## PbMgSSe in C2/m
SevenNet-0 (machine-learned potential) results
formation energy per atom: -0.90 eV/atom